DFT results

Within HSE06, the Be_{Ga} defect in monoclinic gallium oxide (charge +1, spin 1, on the Ga site with 4 O at a mean 1.84 Å, about C1 symmetry) (remark: a lower, rearranged state exists) is found to have a net spin on all the Be atoms of -0.01 electrons, a net spin on all the Ga atoms of -0.04 electrons and a net spin on all the O atoms of 2.05 electrons.